Calculated properties

Task: estimate the PBEsol result for PtCaSi (space group P2₁/c).
Answer: DOS within ~0.4 eV of EF 0.295 states/eV per atom

Task: estimate the PBEsol result for Cu₆LuO₈ (space group Fm3̄m).
Answer: DOS within ~0.4 eV of EF 0.450 states/eV per atom, Hill shear modulus 39.77 GPa, Young's modulus E in the Hill approximation 109.4 GPa, elastic stiffness c11 195.3 GPa, elastic stiffness c12 121.8 GPa and elastic stiffness c44 41.95 GPa

Task: estimate the r2SCAN result for Ir7Al (space group Immm).
Answer: DOS within ~0.4 eV of EF 0.768 states/eV per atom

Task: estimate the PBEsol result for a N dopant on an O site in anti-CdI2-type Ti₂O (with 5.56% nitrogen).
Answer: DOS within ~0.4 eV of EF 0.439 states/eV per atom

Task: estimate the AM05 result for a Ca dopant on a Ba site (14-fold site) in Ag₃Ba₅ (space group P6₃/mcm) (1 of 20 replaced).
Answer: DOS within ~0.4 eV of EF 0.871 states/eV per atom

Q: What does WC give for Zn substituting for Ag in Mo7Ag (space group C2/m) (1 in 4)?
A: The DOS within ~0.4 eV of EF is 0.726 states/eV per atom.

Task: estimate the PBEsol result for Zn₃Pd₂Sc (space group P6/mmm).
Answer: DOS within ~0.4 eV of EF 0.542 states/eV per atom

Task: estimate the r2SCAN result for a neutral Au-on-Ca antisite defect in AlAuCa (space group Pnma) (supercell of 24 atoms).
Answer: DOS within ~0.4 eV of EF 0.387 states/eV per atom